DFT results

Task: estimate the r²SCAN+rVV10 result for AgPdBr4 in C2/c.
Answer: first-neighbor distance r(Pd–Br) 2.49 Å and first-neighbor distance r(Ag–Br) 2.79 Å

Task: estimate the DFT (r2SCAN) result for Zr2ON2 in P1.
Answer: first-neighbor distance r(Zr–N) 2.08 Å and first-neighbor distance r(Zr–O) 2.15 Å

Q: What does DFT (r2SCAN) give for thorium(IV) nitride in R-3m?
A: The first-neighbor distance r(Th–N) is 2.31 Å.

Task: estimate the r²SCAN+rVV10 result for BiIrS2 in P3m1.
Answer: first-neighbor distance r(Ir–S) 2.34 Å and first-neighbor distance r(Bi–S) 2.67 Å

Q: What does r²SCAN+rVV10 give for CsKPb2As2 in P3m1?
A: The first-neighbor distance r(Pb–As) is 2.82 Å, the first-neighbor distance r(K–As) is 3.24 Å and the first-neighbor distance r(Cs–As) is 3.48 Å.

Q: What does r²SCAN+U give for Zr2MoO6 in P-1?
A: The first-neighbor distance r(Mo–O) is 2.01 Å and the first-neighbor distance r(Zr–O) is 2.08 Å.

Task: estimate the DFT (r2SCAN) result for MgNi4O5(O2)2 in P2/c.
Answer: dNN(O–O) 1.34 Å, first-neighbor distance r(Ni–O) 1.82 Å and first-neighbor distance r(Mg–O) 2.10 Å

Task: estimate the r²SCAN+rVV10 result for C18H20Cu2I2N2O4S2 in P-1.
Answer: first-neighbor distance r(Cu–I) 2.64 Å

Q: What does DFT (r2SCAN) give for orthorhombic EuNbO3?
A: The first-neighbor distance r(Nb–O) is 2.03 Å and the first-neighbor distance r(Eu–O) is 2.54 Å.

Q: What does r²SCAN+U give for orthorhombic PrMnO3?
A: The first-neighbor distance r(Mn–O) is 1.92 Å and the first-neighbor distance r(Pr–O) is 2.40 Å.

Task: estimate the DFT (r2SCAN) result for MgPd2 in Pnma.
Answer: first-neighbor distance r(Mg–Pd) 2.67 Å

Task: estimate the DFT (r2SCAN) result for EuCu5 in P6/mmm.
Answer: dNN(Cu–Cu) 2.49 Å and first-neighbor distance r(Eu–Cu) 2.96 Å